Simulation summary

Task: estimate the DD-RSH-CAM result for a Cl interstitial in diamond (C).
Answer: shortest Cl–C bond length, q = +1 1.50 Å, shortest Cl–C bond length, q = 0 1.49 Å and shortest Cl–C bond length, q = -1 1.46 Å